According to HSE06, MnB2 (manganese diboride) (P6/mmm) has a largest spin moment on one atom of 3.305 μB. When it is measured, the ordered moment is 2.6 μB (for Mn, 77 K).
According to HSE06, the point defect Zn_Cd^0 in Cd2SnZn2Te5 (Cm) (calculated in a cell of 30 atoms) has a computed widest gap near the Fermi level of 1.460 eV and a computed gap between filled and empty levels of 1.460 eV.
At the r2SCAN level, the point defect Ga_Si (next to 9 Ir and 1 Ni) in Ir3NiSi2 (Pmc2_1) (1 in every 8 substituted) shows a lattice constant a of 3.944 Å, a lattice constant b of 7.486 Å, a lattice constant c of 5.281 Å, a mean distance from the doped site to its 10 nearest neighbours of 2.624 Å and a change in volume per atom of 0.434 %.
At the HSE06 level, the (010) facet of HgSbTeI (Cm) (8.5 Å thick layer) shows an electron affinity of 3.87 eV.
According to PBEsol+D3, the (110) facet of cubic Cs2NaAlF6 (6.1 Å thick layer) has an ionization potential of 6.60 eV.
At the r2SCAN+rVV10 level, the point defect V_Mn^0 in TiMn2Sb (Fm-3m) (32-atom cell, chemical potentials of the pure elements) (remark: doubtful) shows a defect formation energy of 0.16 eV.
At the BEEF-vdW level, Pd4Cu (I4/mmm) shows a density of states within about 0.2 eV of the Fermi level of 1.642 states/eV per atom.
At the HSE06 level, Sc2ZrO (Cmmm) (remark: doubtful: it includes the strain energy of another functional's geometry) shows an energy of formation of -1.52 eV per atom.
According to r2SCAN, the point defect In_Cd (site 4 of 4) in Cd2HgTe3 (P3m1) (1 in every 12 substituted) has a lattice constant a of 4.673 Å, a lattice constant c of 22.65 Å, a mean distance from the doped site to its 4 nearest neighbours of 2.893 Å and a change in volume per atom of 1.055 %.
At the PBEsol level, the point defect V_Rh^0 in Ti2RhCo5 (I4/mmm) (32-atom cell, chemical potentials of the pure elements) (remark: doubtful: the cells may be in different spin or electronic states, so their differences needn't come from the stated change) shows a defect formation energy of 2.46 eV.
According to LDA, a free-standing 2D crystal of Sn2O3 (tin sesquioxide) (C2/m) (1-layer slab) has a computed band gap of 1.84 eV.
According to r2SCAN+SOC, Hf substituting for Ta (14-fold site) in Ta8V (I4/mmm) (1 in 24) (remark: doubtful: it includes the strain energy of another functional's geometry) has a substitution energy of 0.33 eV.
According to HSE06, the (100) facet of Ta2Si (ditantalum silicide) (Pnma) (10.1 Å thick layer) has a computed band gap of 0.00 eV. In experiments on bulk Ta2Si (I4/mcm), the band gap is 0 eV (metallic, no gap).
At the r2SCAN+SOC level, Cs2Al2P2S (C2/m) shows an energy of formation of -0.98 eV per atom.
According to PBEsol, the point defect H_O (6-fold site) in A-type yttrium oxide (P-3m1) (doped with 3.7% hydrogen) has a net spin moment of the cell of 0.926 μB and a largest spin moment on one atom of 0.085 μB.
At the GW (G₀W₀@r2SCAN) level, a free-standing 2D crystal of Sn3S4Se2 (R3) (1-layer slab) shows a computed smallest direct gap of 3.264 eV.
At the r2SCAN level, the (110) facet of NbNiCuAl (F-43m) (10.6 Å thick layer) shows a surface energy of 1.95 J/m².
At the PBEsol level, a slab model of the (10-10) surface of Ta2Fe3Co (ca. 12 Å thick, in the ordered crystal's own setting, outermost Fe sites occupied by Ru) shows a mean distance to the nearest neighbour of 2.446 Å, a height between the outermost atoms of 11.15 Å and a distance from a replaced site to the nearest atom of the rest of the film of 2.437 Å.
At the SOGGA level, Ac2CoSnO6 (C2/m) (remark: not the ground state) shows a computed gap between filled and empty levels of 0.000 eV.
According to PBEsol, Ru3Co3Ni2Al4 (P2/m) has a volume of 11.9 Å³ per atom.
According to r2SCAN, Sc4Sb3Se (Pmm2) has a lattice constant a of 4.089 Å, a lattice constant b of 6.821 Å and a lattice constant c of 7.099 Å.
At the PBEsol level, a (100) film of Zr3Ga3Al (about 10 Å thick (on the ordered crystal's own axes), with Ge for the outermost Al) shows a density of states within about 0.2 eV of the Fermi level of 0.434 states/eV per atom.
According to r2SCAN, lithium niobate-type magnesium titanate (remark: doubtful) has a mean electron mass of 1.92 electron masses.
At the v2-sregTM level, ZnSn3Te4 (P4/mmm) shows a density of states within about 0.4 eV of the Fermi level of 0.219 states/eV per atom.
At the SOGGA level, a neutral N interstitial in Hf2Pd (Fd-3m) (24-atom cell) shows a density of states within about 0.4 eV of the Fermi level of 0.965 states/eV per atom.
According to HSE06, the point defect O_i^0 in GeAl2O4 (Ama2) (calculated in a cell of 42 atoms) has a computed widest gap near the Fermi level of 5.123 eV and a computed gap between filled and empty levels of 5.123 eV.
According to SOGGA, Sn2Si7C (R3m) has a computed band gap of 0.00 eV.
At the r2SCAN level, a neutral Mg vacancy in MgMoPd6 (P4/mmm) (32-atom cell) shows a density of states within about 0.4 eV of the Fermi level of 0.642 states/eV per atom.
According to HSE06, the (110) facet of Ag2CdSiSe2Te2 (Fmm2) (12.1 Å thick layer) (remark: doubtful: the cells may differ in a second way, such as a distortion that only some of them made, so their differences needn't come from the stated change) has an electron affinity of 4.36 eV.
At the HSE06 level, the point defect C_i^0 in BaPt2InSn (P-1) (calculated in a cell of 30 atoms) shows a density of states within about 0.4 eV of the Fermi level of 0.449 states/eV per atom.
At the PET-OMAD-S (machine-learned potential) level, In4Al4As5Sb3 (Cm) shows an energy of formation of -0.20 eV per atom.
According to r2SCAN, the (110) surface of TaMoNiAl (F-43m) (10.8 Å film) has a mean distance to the nearest neighbour of 2.597 Å, a distance between the film's outermost nuclei of 8.839 Å and a shortest distance between two atoms of 2.516 Å.